DFT results

With rev-vdW-DF2 on r2SCAN+rVV10 geometries, we obtain for one Xe atom in amorphous SiOCN with 11% H (modelled as Si40O40N18C10H14) (at one cell's bottleneck, in a ring of 11 Si, 2 C, 2 N and 7 O atoms, centred 2.32 Å from the nearest atom of the undisturbed glass, closest contact Xe to H 2.56 Å) (remark: not checked against measurements; the glass is a bond-switching model) an activation energy of permeability (peak of the lowest-barrier path across the glass, gas-phase reference) of 1.25 eV and an activation energy for diffusion, from the most stable site to the top of the easiest path through the glass of 1.64 eV.
Calculations on one Xe atom in organosilicate glass (SiCOH) with 25% of its bridges as Si-CH2-Si (Si32C16O48H32 model) with PBE0-D3(BJ) on r2SCAN+rVV10 geometries (remark: not checked against measurements; the glass is a bond-switching model) yield a median permeation barrier over 5 cells (highest point on the lowest-barrier path through the glass, relative to the free gas) of 1.37 eV and an energy barrier for diffusion along the easiest path through the glass (highest point minus lowest-energy site, median of 5 supercells) of 1.62 eV.
With PBE0-D3(BJ) on r2SCAN+rVV10 geometries, we obtain for one triplet O2 molecule in a-C:H with 36 at.% H (modeled as C96H54) (at one cell's bottleneck, in a ring of 26 C atoms, centred 1.43 Å from the nearest atom of the undisturbed glass, closest contact O to H 1.70 Å) (remark: not checked against measurements; the glass is a bond-switching model; the search can miss sites where the gas takes an electron or reacts) an activation energy of permeability (peak of the lowest-barrier path across the glass, gas-phase reference) of 1.87 eV.
Calculations on one N2 molecule in organosilicate glass (SiCOH) in porous form (methyl:Si = 2:3, cell formula Si27C18O45H54) (at one cell's bottleneck, centred 2.82 Å from the nearest atom of the undisturbed glass, closest contact N to H 2.87 Å) with r2SCAN on r2SCAN+rVV10 geometries (remark: not checked against measurements; the glass is a bond-switching model; a lower path may be missing; the top is approximate, as no saddle converged) yield an activation energy of permeability (peak of the lowest-barrier path across the glass, gas-phase reference) of -0.02 eV and an activation energy for diffusion, from the most stable site to the top of the easiest path through the glass of 0.02 eV.
Calculations on one Ar atom in hydrogenated amorphous silicon carbonitride (SiCN:H) with 21% H (modelled as Si46N32C26H28) (at one cell's bottleneck, in a ring of 6 Si, 3 C and 3 N atoms, centred 1.29 Å from the nearest atom of the undisturbed glass, closest contact Ar to H 1.98 Å) with r2SCAN+rVV10 (remark: not checked against measurements; the glass is a bond-switching model) yield an activation energy of permeability (peak of the lowest-barrier path across the glass, gas-phase reference) of 4.81 eV, an activation energy for diffusion, from the most stable site to the top of the easiest path through the glass of 4.98 eV and a zero-point energy correction to the permeation barrier of 0.04 eV.
With r2SCAN on r2SCAN+rVV10 geometries, we obtain for one CH4 molecule in borophosphosilicate glass with a 3:2:14 molar ratio of boron to phosphorus to silicon (model composition Si28B6P4O75) (at one cell's bottleneck, in a ring of 7 Si, 1 B, 3 P and 11 O atoms, centred 2.22 Å from the nearest atom of the undisturbed glass, closest contact H to O 2.15 Å) (remark: not checked against measurements; the glass is a bond-switching model) an activation energy of permeability (peak of the lowest-barrier path across the glass, gas-phase reference) of 1.18 eV and an activation energy for diffusion, from the most stable site to the top of the easiest path through the glass of 1.23 eV.
Calculations on one NH3 molecule in a-SiO2 (at one cell's bottleneck, in a ring of 9 Si and 9 O atoms, centred 2.48 Å from the nearest atom of the undisturbed glass, closest contact H to O 2.27 Å) with PBE0-D3(BJ) on r2SCAN+rVV10 geometries (remark: not checked against measurements; a learned potential made the glass) yield an activation energy of permeability (peak of the lowest-barrier path across the glass, gas-phase reference) of -0.01 eV and an activation energy for diffusion, from the most stable site to the top of the easiest path through the glass of 0.80 eV.
Calculations on one N2 molecule in a-Al2SiO5 (at one cell's bottleneck, in a ring of 2 Al, 3 Si and 5 O atoms, centred 1.59 Å from the nearest atom of the undisturbed glass, closest contact N to Al 2.05 Å) with r2SCAN on r2SCAN+rVV10 geometries (remark: not checked against measurements; a learned potential made the glass) yield an activation energy of permeability (peak of the lowest-barrier path across the glass, gas-phase reference) of 3.71 eV and an activation energy for diffusion, from the most stable site to the top of the easiest path through the glass of 2.59 eV.